Calculated properties

solid Ga<sub>2</sub>O<sub>3</sub> (space group C2/m), etch reaction 1/2 Ga2O3(s) + 3 HCl(g) + 2 CH3CN(g) → GaCl3(CH3CN)2(g) + 1.5 H2O(g)
functional: rev-vdW-DF2//r²SCAN+rVV10
remark: only r2SCAN+rVV10 has a lab check's verdict
overall reaction energy per atom removed: -1.18 eV

GeO<sub>2</sub>/Ge(001) interface, Ge atom (bonded to 3 O at 1.75 to 1.77 Å and 1 Ge at 2.51 Å; 1.4 Å from the defect's centre; 2.9 Å into the amorphous GeO2 from the interface) at an O vacancy (charge 0; 1.5 Å into the amorphous GeO2 from the interface) in a stack
functional: PBEsol ΔSCF on HSE06 geometries
remark: atoms' shifts narrowly missed their lab check; one small model of the interface; includes this model's interface dipole
core-level Ge 2p binding-energy shift (relative to the mean line inside the Ge without the defect): 1.21 eV
initial-state part of the Ge 2p shift (relative to the mean line inside the Ge without the defect): 0.09 eV
final-state (screening) part of the Ge 2p shift (relative to the mean line inside the Ge without the defect): 1.12 eV

[Cd(C<sub>3</sub>H<sub>3</sub>O<sub>4</sub>)(H<sub>2</sub>O)<sub>5</sub>]⁺(aq), octahedral, singlet, ligand bound by 1 carboxyl O, protonated at carboxyl O; ligand, in any protonation state: malonate
functional: B3LYP-D4/C-PCM with no outer waters
O-H bond length of the most positive H: 0.972 Å
zero-point energy: 487.5 kJ/mol
coordination number of Cd: 6

gas-phase dissociative electron attachment e⁻ + TePh2 → TePh + Ph⁻
functional: ωB97M-V//ωB97X-D3(BJ)
remark: not checked against measurements
thermochemical threshold energy at 0 K: 1.53 eV

amorphous HfO2 with 6.7 OH per nm², C atom (in C4H13HfN2O; bonded to 3 H and N; one of 4 alike) of the adsorbed product of the step O-Hf(NMe2)3* + H2O → O-Hf(NMe2)2(OH)* + HNMe2 (earlier: Hf(NMe2)4 binds at O-H and loses NMe2 as HNMe2), coverage 0.84 per nm²
functional: HSE06 ΔSCF on r²SCAN+rVV10 geometries
remark: not checked against measurements; one small patch, and a learned potential made the glass; the product may have lower forms
core-level C 1s binding-energy shift (relative to C bonded to 3 H and N in gaseous Hf(NMe2)4, a mean over 8 such atoms): -0.89 eV

gaseous SiMe2(tBu), name: (tert-butyl)dimethylsilicon
functional: G0W0@ωB97X-D3(BJ)//ωB97X-D3(BJ)
remark: not checked against measurements
binding energy of occupied level 7 (counted from the highest, with levels of like energy grouped): 13.6 eV
binding energy of occupied level 8 (counted from the highest, with levels of like energy grouped): 13.9 eV
binding energy of occupied level 9 (counted from the highest, with levels of like energy grouped): 14.4 eV
binding energy of occupied level 10 (counted from the highest, with levels of like energy grouped): 14.7 eV
binding energy of occupied level 11 (counted from the highest, with levels of like energy grouped): 15.1 eV
binding energy of occupied level 12 (counted from the highest, with levels of like energy grouped): 16.1 eV

hydroxylated anatase TiO2(001), with 4.7 terminal OH per nm², surface O atom (bonded to 2 Ti, and to Ti of the adsorbate; 0.8 Å below the adsorbate-free surface's top heavy atom) beside intact adsorbed TiCl4, coverage 0.78 per nm²
functional: r²SCAN ΔSCF on r²SCAN+rVV10 geometries
remark: its lab check passed, but had no case like this; the real surface's full reconstruction is left out; a bond of the surface opens
core-level O 1s binding energy (from the vacuum level of the adsorbate-free surface, calibrated to one measured line): 536.28 eV
core-level O 1s binding-energy shift (relative to the substrate's own line): 0.63 eV
initial-state part of the O 1s shift (relative to the substrate's own line): 0.40 eV
final-state (screening) part of the O 1s shift (relative to the substrate's own line): 0.23 eV

interstitial H in amorphous In-Ti oxide (In:Ti = 5:1)
functional: HISS
remark: a learned potential made the glass; not checked against measurements; leaves out levels buried in the valence band; some of its traps are shallow in r2SCAN, and may ionise in a larger cell
standard deviation over sites of the filled Kohn-Sham defect level (charge -1, as a hydroxyl beside two trapped electrons): 0.45 eV

gaseous CuF(hfac)⁺, triplet, cation of: fluoro(hexafluoroacetylacetonato)copper
functional: PBE0-D3(BJ)//ωB97X-D3(BJ)
remark: the singlet is spin-contaminated, so the true gap is probably about twice this; a ground state's spin is unsure
electronic energy of the singlet relative to the triplet: 0.03 eV

bare hexagonal La2O3(0001), Mo atom (bonded to 6 F, and to O of the surface) of intact adsorbed MoF6, coverage 0.83 per nm²
functional: HSE06 ΔSCF on r²SCAN+rVV10 geometries
remark: its lab check passed, but had no case like this; partly dissociated, with a bond stretched by over 18%; its calibration, in a metal, may not carry over; at best metastable, as a reacted form is lower; a bond of the surface opens; a little less sure, as it converged slowly; functionals disagree widely; less sure for a transition metal in a compound
core-level Mo 3d5/2 binding energy (from the vacuum level of the adsorbate-free surface, calibrated to one measured line): 239.59 eV

LaF<sub>3</sub>(0001), ligand transfer F* + HBr → Br* + HF, which hands Br to a top La atom (originally bonded to 9 F), 1.33 nm² cell
functional: ωB97M-V//r²SCAN+rVV10
remark: not checked against measurements
adsorption energy before reaction (negative if bound): -0.43 eV
reaction energy (from the separated reactants to the separated products): -0.30 eV
reaction energy (from the separated reactants to the adsorbed products, before desorption): -0.80 eV
desorption energy of the gaseous product: 0.50 eV

titanium(IV) carbide (space group Fm-3m, cubic), sulfur trapped by the carbon vacancy, S next to 6 Ti, including the vacancy's formation, S taken from S2 gas, removed C referred to the pure element
functional: r²SCAN+rVV10 on rescaled r²SCAN geometries
remark: not checked against measurements
solution energy (without zero-point energy): -1.06 eV
solution energy (with zero-point energy from r2SCAN): -1.00 eV